| crystal | space group | method | remark | formation energy from the elements [eV/atom] | measured |
|---|---|---|---|---|---|
| Sn2Si4GeC | Pm | r²SCAN | - | 0.32 | - |
| Ta3AsP2 | P-6m2, #187 | mBEEF | doubtful: it includes the strain energy of another functional's geometry | -0.76 | - |
| monoclinic zinc diphosphide | - | HSE06 | - | -0.33 | ZnP2 (phase not stated): formation enthalpy = -0.3513 eV/atom (298 K) |
| Cd2Pb2P3Sb | C2 | PBEsol | - | 0.14 | - |